Q: What does r2SCAN+rVV10 give for GeGa4STe6 (P-3m1)?
A: The formation energy is -0.21 eV/atom.

Q: What does PBEsol give for Cu2InCoSe4 (I-42m)?
A: The formation energy is -0.24 eV/atom.

Task: estimate the LDA result for ZnIn2SnAs4 (I-42m).
Answer: formation energy -0.18 eV/atom

Task: estimate the PET-OMat-S (machine-learned potential) result for NaTlS (P3m1).
Answer: formation energy -0.67 eV/atom

Q: What does HSE06 give for Ti3V3C2N4 (P3m1)?
A: The formation energy is -1.24 eV/atom.

Q: What does LDA give for Hf2ZnGa (Amm2) (remark: doubtful: it includes the strain energy of another functional's geometry)?
A: The formation energy is -0.37 eV/atom.

Q: What does rSCAN give for tungsten digermanide (I4/mmm) (remark: doubtful: it includes the strain energy of another functional's geometry)?
A: The formation energy is 0.12 eV/atom.

Task: estimate the r2SCAN+SOC result for Ta4AlGe (I422).
Answer: formation energy -0.33 eV/atom